Computed values

- tetragonal MoTi₄N₄ in I4/m, no. 87: PBEsol+DMFT at 600 K with a fixed double counting, paramagnetic paramagnet's gap by DMFT 0.0 eV, mass enhancement by DMFT 1.16, electronic heat capacity coefficient γ by DMFT, per formula unit 9.5 mJ/(mol K²), largest instantaneous local moment along one axis by DMFT 1.73 μB, paramagnet's largest lasting local moment along one axis by DMFT 0.09 μB
- rhombohedral Mn₄TiZr in R3m, no. 160: DFT-r2SCAN formation energy -0.1 eV/atom
- orthorhombic Ag₂NiZr in Pmmn, no. 59: DFT-r2SCAN density 8.96 g/cm³, energy above competing phases 18 meV/atom, cohesive energy 4.23 eV/atom, states at Fermi level 0.55 per eV per atom
- Be13C5N2 in P-3m1: DFT-r2SCAN density 2.42 g/cm³, cohesive energy 5.32 eV/atom
- Y3B in I4/mmm: DFT-r2SCAN (remark: the magnetic order is undecided) net magnetic moment 0.1 μB/atom
- Nb4C3N in R-3m: DFT-r2SCAN energy above competing phases 21 meV/atom, states at Fermi level 0.27 per eV per atom
- triclinic Al₂VLa in P1̄, no. 2: DFT-r2SCAN formation energy -0.3 eV/atom
- orthorhombic HgBaGe₂O₆ in Pbcn, no. 60: DFT-r2SCAN net magnetic moment 0.0 μB/atom
- triclinic NbLaF₇ in P1̄, no. 2: r²SCAN+rVV10 formation energy -3.8 eV/atom
- hexagonal Mn₃Nb₂Si in P6₃/mmc, no. 194, (112̄0) surface: DFT-r2SCAN work function 4.0 eV
- hexagonal Ru₃Co in P6₃/mmc, no. 194: DFT-r2SCAN volume 13 Å³/atom
- Ca4O3 in Pmm2: DFT-r2SCAN density 2.82 g/cm³, energy above competing phases 52 meV/atom, cohesive energy 5.11 eV/atom, states at Fermi level 0.10 per eV per atom
- monoclinic MnLiO₂ in P2₁/c, no. 14: r²SCANh calculated band gap 2.5 eV
- rhombohedral VTiTbN₄ in R3m, no. 160: DFT-r2SCAN density 5.96 g/cm³, energy above competing phases 192 meV/atom, states at Fermi level 0.22 per eV per atom
- orthorhombic WSb₂F in Pmmn, no. 59: r²SCAN+rVV10 calculated band gap 0.0 eV
- Li22Cu4O13 in C2/m: DFT-HSE06 calculated least direct gap 3.30 eV
- Mn2FeAl in Imm2: DFT-r2SCAN largest atomic moment 3.22 μB, magnetisation 0.00 T, size of the spin polarisation at Fermi level 0.00 %, lead of parallel spins over the best other order -63 meV per magnetic atom
- orthorhombic CoLi₂P₄O₁₂ in Pbcn, no. 60: DFT-HSE06 (remark: the magnetic order is undecided) largest atomic moment 2.65 μB, magnetisation 0.00 T, lead of parallel spins over the best other order -1 meV per magnetic atom
- triclinic Sn₂AuNb in P1, no. 1: DFT-r2SCAN volume 23 Å³/atom
- tetragonal V₄Ti₈ZnLi₄N₁₇ in I4/m, no. 87: DFT-r2SCAN formation energy -1.4 eV/atom
- Sr4Fe6PoO12Te in I4mm: DFT-HSE06 calculated least direct gap 2.36 eV, calculated band gap with spin-orbit coupling 1.72 eV
- rhombohedral Ru₃TiO₆ in R3, no. 146: r²SCAN+U volume 10 Å³/atom
- Mn2AlGe2 in P4/nmm: DFT-r2SCAN (remark: the magnetic order is undecided) largest atomic moment 3.75 μB, magnetisation 0.10 T, size of the spin polarisation at Fermi level 1 %, lead of parallel spins over the best other order -50 meV per magnetic atom
- Bi2CuInO6 in P-1: r²SCAN+rVV10 net magnetic moment 0.0 μB/atom